the aqueous reaction H2O2 + Sc(OH)2(NHSc(OH)2(H2O))(H2O) → Sc(OH)2(OOH)(H2O) + Sc(OH)2(NH2)(H2O), undissociated molecules at 1 mol/L in pure water, no explicit solvent
functional: r²SCAN-D4/SMD//B3LYP-D4
remark: checked against only a few measurements
ΔG of reaction (25 °C): -65.5 kJ mol⁻¹

the aqueous reaction HCl + Zn(OH)(OSn(OH)3)(H2O)2 → SnCl(OH)3 + Zn(OH)2(H2O)2, undissociated molecules at 1 mol/L in pure water, no explicit solvent
functional: PBE0-D3(BJ)/SMD//B3LYP-D4
remark: checked against only a few measurements
ΔG of reaction (25 °C): -56.8 kJ mol⁻¹

aqueous reaction with reactants HF and Si(OH)2(OSiH3)(CH2NH2) and products SiF(OH)2(CH2NH2) and SiH3(OH), un-ionized molecules at 1 M in pure water, without explicit solvation
functional: LC-ωPBE-D3(BJ)/SMD//B3LYP-D4
remark: checked against only a few measurements; the continuum hydrates HF too weakly
ΔG of reaction (25 °C): -37.4 kJ mol⁻¹

the aqueous reaction H2O2 + Ge(OH)(GeH3)(SiH3)2 → H2O + Ge(OH)(SiH3)2(OGeH3), undissociated molecules at 1 mol/L in pure water, no explicit solvent
functional: PBE0-D3(BJ)/SMD//B3LYP-D4
remark: checked against only a few measurements
ΔG of reaction (25 °C): -342.3 kJ mol⁻¹

aqueous reaction H2O + H8OSi4 (SMILES O[SiH]1[SiH2][SiH2][SiH2]1) → SiH(OH)2(SiH2SiH2SiH3), un-ionized molecules at 1 M in pure water, without explicit solvation
functional: LC-ωPBE-D3(BJ)/SMD//B3LYP-D4
remark: checked against only a few measurements
ΔG of reaction (25 °C): -122.1 kJ mol⁻¹

aqueous reaction with reactants CH3C(O)OOH and Si(SiH3)3(SiH2OH) and products CH3COOH and Si(SiH3)3(OSiH2OH), un-ionized molecules at 1 M in pure water, without explicit solvation
functional: r²SCAN-D4/SMD//B3LYP-D4
remark: checked against only a few measurements
ΔG of reaction (25 °C): -480.5 kJ mol⁻¹

reaction H3PO4 + Si(OH)(OSiH3)2(NHSiH3) → SiH3(NH2) + Si(OH)(OSiH3)2(OP(O)(OH)2) in water, un-ionized molecules at 1 M in pure water, without explicit solvation
functional: r²SCAN-D4/SMD//B3LYP-D4
remark: checked against only a few measurements
ΔG of reaction (25 °C): -32.3 kJ mol⁻¹

aqueous reaction with reactants NH2OH and SiH(SiH3)3 and products Si(ONH2)(SiH3)3 and H2, un-ionized molecules at 1 M in pure water, without explicit solvation
functional: LC-ωPBE-D3(BJ)/SMD//B3LYP-D4
remark: checked against only a few measurements
ΔG of reaction (25 °C): -25.0 kJ mol⁻¹

aqueous reaction with reactants SiF(NHSiH3)3 and NH3 and products SiH3(NH2) and SiF(NH2)(NHSiH3)2, un-ionized molecules at 1 M in pure water, without explicit solvation
functional: DLPNO-CCSD(T)/CBS//B3LYP-D4 plus ωB97M-V/SMD solvation
remark: checked against only a few measurements
ΔG of reaction (25 °C): 9.3 kJ mol⁻¹

the aqueous reaction H2O + SiF3(OB(OH)2) → B(OH)3 + SiF3(OH), undissociated molecules at 1 mol/L in pure water, no explicit solvent
functional: r²SCAN-D4/SMD//B3LYP-D4
remark: checked against only a few measurements
ΔG of reaction (25 °C): -15.1 kJ mol⁻¹

reaction of Si(OH)3(OGe(OH)3) with H2O in water to yield Si(OH)4 and Ge(OH)4, un-ionized molecules at 1 M in pure water, without explicit solvation
functional: ωB97M-V/C-PCM//B3LYP-D4
remark: checked against only a few measurements
ΔG of reaction (25 °C): 0.0 kJ mol⁻¹

reaction of H2SO4 with Si(OH)3(OB(OH)2) in aqueous solution to form S(O)2(OH)(OB(OH)2) and Si(OH)4, un-ionized molecules at 1 M in pure water, without explicit solvation
functional: ωB97M-V/C-PCM//B3LYP-D4
remark: checked against only a few measurements
ΔG of reaction (25 °C): 16.7 kJ mol⁻¹

reaction of Si(OH)3(OSi(OH)3) with NH3 in water to yield Si(OH)3(NH2) and Si(OH)4, un-ionized molecules at 1 M in pure water, without explicit solvation
functional: ωB97M-V/SMD//B3LYP-D4
remark: checked against only a few measurements
ΔG of reaction (25 °C): 44.4 kJ mol⁻¹
ΔE_rxn (electronic): 54.8 kJ mol⁻¹

Si(NH2)3(OSiH3) + H3PO4 → Si(NH2)3(OP(O)(OH)2) + SiH3(OH) in water, un-ionized molecules at 1 M in pure water, without explicit solvation
functional: LC-ωPBE-D3(BJ)/SMD//B3LYP-D4
remark: checked against only a few measurements
ΔG of reaction (25 °C): -33.9 kJ mol⁻¹

the aqueous reaction H2O2 + GeH2(OH)(SiH3) → H2O + GeH2(OOH)(SiH3), undissociated molecules at 1 mol/L in pure water, no explicit solvent
functional: ωB97M-V/SMD//B3LYP-D4
remark: checked against only a few measurements
ΔG of reaction (25 °C): 5.9 kJ mol⁻¹
ΔE_rxn (electronic): -5.8 kJ mol⁻¹

the aqueous reaction HOCl + SiH2(GeH3)2 → HCl + SiH2(GeH3)(OGeH3), undissociated molecules at 1 mol/L in pure water, no explicit solvent
functional: ωB97M-V/C-PCM//B3LYP-D4
remark: checked against only a few measurements
ΔG of reaction (25 °C): -333.4 kJ mol⁻¹